According to PBEsol+DMFT, TaFePt2 in P4/mmm has a largest screened d-shell local moment in the paramagnetic phase of 0.817 μB and a largest instantaneous d-shell magnetic moment of 1.930 μB.
According to PBEsol+DMFT, a 2D form of MnS2 in P-3m1 (2-layer slab) has a largest screened d-shell local moment in the paramagnetic phase of 2.944 μB and a largest instantaneous d-shell magnetic moment of 3.211 μB.
At the PBEsol+DMFT level, Ru2IrCo4 in Cm shows a largest screened d-shell local moment in the paramagnetic phase of 0.629 μB, a largest instantaneous d-shell magnetic moment of 1.601 μB and a quasiparticle mass enhancement of 1.801.
According to PBEsol+DMFT, Sr3CoPtO6 in R-3c has a largest screened d-shell local moment in the paramagnetic phase of 2.895 μB and a largest instantaneous d-shell magnetic moment of 2.916 μB.
According to PBEsol+DMFT, Ti3CoZn2 in P4/mmm has a largest screened d-shell local moment in the paramagnetic phase of 0.427 μB, a largest instantaneous d-shell magnetic moment of 1.748 μB and a quasiparticle mass enhancement of 1.440.
At the PBEsol+DMFT level, Nb2O3 in C2/c shows a largest screened d-shell local moment in the paramagnetic phase of 0.069 μB and a largest instantaneous d-shell magnetic moment of 1.507 μB.
According to PBEsol+DMFT, Mn3FeZn2Al2 in Fmmm has a largest screened d-shell local moment in the paramagnetic phase of 2.877 μB and a largest instantaneous d-shell magnetic moment of 3.177 μB.
According to PBEsol+DMFT, substitutional Zn on the Ga site in Mo3GaSe3 in P6_3/m (1/4 substitution) has a largest screened d-shell local moment in the paramagnetic phase of 0.047 μB and a largest instantaneous d-shell magnetic moment of 1.719 μB.